DFT results

La on Hf's site next to S on O's site in monoclinic HfO2 [P21/c] (charge 0, spin 1/2, on the O site with 3 Hf at a mean 2.08 Å, about C1 symmetry, nucleus: O with 3 Hf at 2.10 to 2.15 Å, 2.55 Å from the atom with the most spin) was studied in PBEsol on HSE06 geometries (remark: this charge is never the stable one), where its isotropic ¹⁷O hyperfine coupling a equals -8.63 MHz, its axial ¹⁷O hyperfine coupling b (A∥ = a + 2b) equals -8.05 MHz and its net spin on the atom (in its Voronoi cell) equals 0.052 electrons.
Within HSE06, the (Vac_Al + Mg_Al) complex in theta-aluminum oxide (charge -1, spin 3/2, on the Al site with 4 O at a mean 1.77 Å and the Al site with 6 O at a mean 1.93 Å, about Cs symmetry, nucleus: O with 3 Al at 1.92 to 1.94 Å, 1 Mg at 2.13 Å and 1 O at 2.17 Å, 3.4 Å from the atom with the most spin) (remark: the ground state is unsure) is found to have an isotropic ¹⁷O hyperfine coupling a of -12.5 MHz, an axial ¹⁷O hyperfine coupling b (A∥ = a + 2b) of -24.7 MHz, a quadrupole coupling eQVzz/h of ¹⁷O of -6.44 MHz, a field-gradient asymmetry η of 0.21, a net spin on the atom (in its Voronoi cell) of 0.441 electrons and a net s spin on the atom (in its PAW sphere) of 0.008 electrons.